optPBE-vdW predicts that AlGa2InSb4 in #39 has a formation energy of -0.2 eV/atom.